At the DD-RSH-CAM level, Mn on In's site in InAlP2 (P-4m2) shows a distance from the Mn atom to its nearest neighbour, P (charge 0) of 2.49 Å, a displacement of the Mn atom from the lattice site (charge 0) of 0.03 Å, a distance from the Mn atom to its nearest neighbour, P (charge -1) of 2.50 Å and a displacement of the Mn atom from the lattice site (charge -1) of 0.01 Å.
At the DD-RSH-CAM level, Mn in an interstitial position in cubic ordered InAs0.25P0.75 (#215) (alloy with ordered site occupancies) (remark: this charge state isn't settled) shows a distance from the Mn atom to its nearest neighbour, P (charge +2) of 2.53 Å.